First-principles data

According to r2SCAN meta-GGA, IrPd3Pt12 (P4/mmm) has an Ir-site V_zz of 2.21 ×10²¹ V/m², an EFG asymmetry parameter η at the Ir site of 0.00, a magnitude of the Ir quadrupole coupling constant of 43.6 MHz and a highest zero-field quadrupole resonance frequency of the Ir nuclei of 21.8 MHz. According to r2SCAN meta-GGA, Sc2PtAuGe2 (P3m1) has a Pt-site V_zz of 6.92 ×10²¹ V/m², an EFG asymmetry parameter η at the Pt site of 0.00, an Au-site V_zz of 9.17 ×10²¹ V/m², an EFG asymmetry parameter η at the Au site of 0.00, a magnitude of the Au quadrupole coupling constant of 121 MHz and a highest zero-field quadrupole resonance frequency of the Au nuclei of 60.7 MHz.